Calculated properties

## 180° wall between polar domains on the (31-40) plane of wurtzite CuBr, an IDB* with a kink every 3½ cells, whose step moves those kinks, at -3% biaxial strain across the polar axis
r2SCAN+rVV10 results
d_mean(Cu) inside a domain: 2.416 Å
Cu mean bond length (domain wall): 2.461 Å

## [VO2(C2H4NO2)(OH)]⁻ anion in water, distorted trigonal bipyramidal, singlet, ligand bound by 1 amine N and 1 carboxyl O; ligand, in any protonation state: glycinate
ωB97M-V/SMD//B3LYP-D4 with no outer waters results
highest occupied MO energy: -10.011 eV
LUMO energy (may be a diffuse state): 0.559 eV
ΔE_solv (continuum model): -311.1 kJ/mol
electric dipole moment μ (centre-of-mass origin): 8.86 D

## reaction Al(EtCp)I2* → AlI2* + (EtCp)* on Al/Ir-terminated IrAl(110)
harmonic transition-state theory on r2SCAN+rVV10//rev-vdW-DF2 results
remark: the same calculation in rev-vdW-DF2 missed its lab check on barriers; the barrier may be too low, as DFT didn't follow the whole path; the barrier may be far too high, as the path may not begin at the reactant's lowest pose
decadic logarithm of the forward rate coefficient in s⁻¹ at 200 °C: 1.7
decadic logarithm of the forward rate coefficient in s⁻¹ at 300 °C: 3.7
decadic logarithm of the forward rate coefficient in s⁻¹ at 400 °C: 5.1
log10 of the backward rate constant in site⁻¹ s⁻¹ at 300 °C and unit coverages: 5.4
log10 of the fraction of gas-phase collisions with the surface that lead to reaction at 300 °C: 0.0

## hydroxylated monoclinic ZrO2(-111), with 4.5 bridging OH per nm², reaction MoOF4 → MoOF3* + F*, 1.33 nm² cell
ωB97M-V//r2SCAN+rVV10 results
remark: r2SCAN+rVV10 missed its lab check on barriers; includes a rearrangement of the surface
surface reaction barrier starting from the adsorbed state: 1.58 eV

## bare TiN(100), C atom (in C3H7Cl2Si; bonded to 2 H, C and Si) of reacted Si(nPr)Cl3 (split into C3H7Cl2Si (on Ti) and Cl (on Ti)), coverage 0.86 per nm²
r2SCAN+rVV10 results
remark: other products may be lower
carbon–hydrogen bond length: 1.09 Å
C-C bond distance: 1.54 Å
carbon–silicon bond length: 1.88 Å
height h above the top non-H atom of the adsorbate-free slab: 4.2 Å

## α-quartz SiO2(0001) with 9.7 geminal silanols per nm², ordered monolayer of the aminosilane C16H37NSi (O-H* + R-SiMe2(NMe2) → O-SiMe2R* + HNMe2, R = dodecyl), 2.44 molecules per nm², 2 per cell
rev-vdW-DF2 results
remark: this kind of calculation missed its lab check
monolayer thickness (top atom of the uncoated surface to top atom of the molecules, excluding H): 9.7 Å

## B2 LuAu in Pm-3m, r2SCAN structure
LAK + Boltzmann transport with a constant mean free path results
remark: the same calculation in r2SCAN missed its lab check
Hall carrier density at 295 K from the absolute value of the average Hall coefficient: 8.61 ×10²² cm⁻³
Hall mobility μ_H at 295 K per nanometer of mean free path: 0.673 cm2/V·s

## hexagonal molybdenum phosphide (MoP) in P-6m2, no. 187, free-standing (0001) slab, 0.48 nm thick,, 3 atomic layers, both faces P-terminated, 300 K, current along [11-20]
PBEsol + non-self-consistent spin-orbit coupling on rescaled r2SCAN geometries results
remark: not checked against measurements; a lower magnetic state may have been missed
ballistic conductance per unit width at E − E_F = -0.2 eV: 7.88 G₀/nm
ballistic conductance per unit width at E − E_F = -0.1 eV: 7.31 G₀/nm
ballistic conductance per unit width at E − E_F = +0.1 eV: 7.89 G₀/nm
ballistic conductance per unit width at E − E_F = +0.2 eV: 7.31 G₀/nm

## Zr-doped rutile TiO2 (1 Zr replacing Ti in 8 formula units), (101) film clamped to the lattice of IrO2, space group P-1, the ideal rutile cell's axes, single domain at 0 K and fixed strain
LDA results
remark: the same calculation in r2SCAN+rVV10 missed its lab check; a very soft mode makes the permittivity uncertain normal to the film; for one orientation of the dopants; its symmetry isn't settled; undoped rutile TiO2 comes out much too soft
minimum eigenvalue of the total (electronic + ionic) dielectric tensor: 139
lower bound on the middle principal static permittivity: 170
lower bound on the highest principal static permittivity: 340

## Rh(CH2CHCH2)3 on CH2CHCH2-precovered Rh(111) (3.2 CH2CHCH2/nm²), 1.57 nm² cell
RPBE//rev-vdW-DF2 results
remark: the same calculation in rev-vdW-DF2 missed its lab check on clean surfaces; it may split as it lands; it binds differently on the clean surface
adsorption energy relative to that on the clean surface (positive = destabilized): 0.07 eV

## wurtzite ZnO doped with 50% Mg on the cation sites, (0001) film at -2% biaxial strain, one quasi-random Zn24Mg24O48 cell, single domain
r2SCAN+rVV10 results
remark: not checked against measurements
piezoelectric coefficient e33: 1.21 C/m2
piezoelectric coefficient e31: -0.73 C/m2
piezoelectric coefficient e15: -0.57 C/m2
e31,eff of a substrate-clamped thin film: -1.31 C/m2

## SiHI on Si-terminated Mo3Si(110)
rev-vdW-DF2 results
q_Bader(ads): -0.17 e
adsorbate-induced work function change, one adsorbate per 1.35 nm²: -0.03 eV
wavenumber of the stiffest harmonic adsorbate mode: 2091 1/cm